DFT results

compound & space group & system & functional & result \\
\hline
rhombohedral BaTiO$_3$ & - & $\mathrm{Li_{i}}$ center & DD-RSH-CAM & nearest-neighbor Li-O distance (charge state +1) 1.91 Å; nearest-neighbor Li-O distance (charge state 0) 1.92 Å \\
alpha-quartz GeO$_2$ & P3$_1$21 & $\mathrm{Li_{Ge}}$ center & DD-RSH-CAM & nearest-neighbor Li-O distance (charge state -1) 1.76 Å; displacement of Li from the lattice site in charge state -1 0.31 Å; nearest-neighbor Li-O distance (charge state -2) 1.81 Å; displacement of Li from the lattice site in charge state -2 0.42 Å; nearest-neighbor Li-O distance (charge state -3) 1.87 Å; displacement of Li from the lattice site in charge state -3 0.20 Å \\